At the PET-OMat-S (machine-learned potential) level, ordered TaSi1.5Ge2.5 [R3m, no. 160] shows a volume of 22.8 Å³ per atom.